DFT results

[r2SCAN+rVV10] NbInTl2Te4 (I-42m): volumetric mass density = 6.72 g/cm³, E_compound − E_competing phases = 141 meV per atom, cohesive energy of the solid = 3.35 eV atom⁻¹
[r2SCAN+rVV10] MoZr2O6 (P-1): volumetric mass density = 5.69 g/cm³, E_compound − E_competing phases = 147 meV per atom, cohesive energy of the solid = 7.00 eV atom⁻¹
[r2SCAN meta-GGA] CrF3 (R-3c): volumetric mass density = 3.87 g/cm³, cohesive energy of the solid = 4.64 eV atom⁻¹; vs lab value: density = 3.8 g/cm³ (288 to 298 K), cohesive energy = 4.35 eV per atom (heats of formation)
[rev-vdW-DF2] cesium strontium iodide (CsSrI3) (P4/mmm): volumetric mass density = 4.27 g/cm³; vs lab value: CsSrI3 (Cmcm): density = 4.25 g/cm³ (single crystal, Eu-doped)